Within r2SCAN, Pt2Zn (space group P-3m1, trigonal) is found to have a calculated density of 17.19 g/cm³, an E_compound − E_competing phases of 51 meV atom⁻¹, a crystal binding energy relative to isolated atoms of 4.68 eV per atom and an electronic density of states at the Fermi level N(E_F) of 0.42 per eV per atom.
Within r2SCAN, RuRh3 (space group Pm-3m, cubic) is found to have a calculated density of 12.46 g/cm³, an E_compound − E_competing phases of 44 meV atom⁻¹, a crystal binding energy relative to isolated atoms of 5.62 eV per atom and an electronic density of states at the Fermi level N(E_F) of 1.14 per eV per atom.
ordered Rb0.5Li0.5Sn (space group C2/c, monoclinic) was studied in r2SCAN+rVV10, where its calculated density equals 4.10 g/cm³, its E_compound − E_competing phases equals 102 meV atom⁻¹ and its crystal binding energy relative to isolated atoms equals 2.62 eV per atom.
Within r2SCAN, ordered Zr0.25Ti0.75O2 (space group C2/c, monoclinic) is found to have a calculated density of 4.14 g/cm³, an E_compound − E_competing phases of 27 meV atom⁻¹ and a crystal binding energy relative to isolated atoms of 6.94 eV per atom.
Within r2SCAN, SnIrBr5 (space group P2_1/c, monoclinic) (non-spin-polarized) is found to have a calculated density of 4.86 g/cm³ and a crystal binding energy relative to isolated atoms of 3.04 eV per atom.
Hf2Zr2Hg2C3 (space group P-3m1, trigonal) was studied in r2SCAN, where its calculated density equals 11.30 g/cm³, its E_compound − E_competing phases equals -6 meV atom⁻¹, its crystal binding energy relative to isolated atoms equals 6.16 eV per atom and its electronic density of states at the Fermi level N(E_F) equals 0.20 per eV per atom.
orthorhombic GeS (space group Pnma) was studied in rev-vdW-DF2, where its calculated density equals 4.23 g/cm³. Measurements on GeS (Pnma) find a density of 4.24 g/cm³ (single crystal, 298 K).
Ac3AlN (space group Pm-3m) was studied in r2SCAN, where its calculated density equals 7.96 g/cm³, its E_compound − E_competing phases equals -6 meV atom⁻¹, its crystal binding energy relative to isolated atoms equals 4.48 eV per atom and its electronic density of states at the Fermi level N(E_F) equals 0.41 per eV per atom.
Within r2SCAN, orthorhombic RuB2 is found to have a calculated density of 7.57 g/cm³, an E_compound − E_competing phases of -14 meV atom⁻¹, a crystal binding energy relative to isolated atoms of 6.52 eV per atom and an electronic density of states at the Fermi level N(E_F) of 0.18 per eV per atom. Experiment gives it a density of 7.567 g/cm³ (X-ray).
MgIrB (space group P6_222, hexagonal) was studied in r2SCAN, where its calculated density equals 9.99 g/cm³, its E_compound − E_competing phases equals -1 meV atom⁻¹, its crystal binding energy relative to isolated atoms equals 5.50 eV per atom and its electronic density of states at the Fermi level N(E_F) equals 0.24 per eV per atom.
Within PBEsol, CsCa2Cu9As5 (space group P-6m2, hexagonal) is found to have a calculated density of 6.44 g/cm³, an E_compound − E_competing phases of 8 meV atom⁻¹ and an electronic density of states at the Fermi level N(E_F) of 0.15 per eV per atom.
zinc-blende MnN (space group F-43m) was studied in OFR2, where its calculated density equals 5.82 g/cm³ and its electronic density of states at the Fermi level N(E_F) equals 0.59 per eV per atom.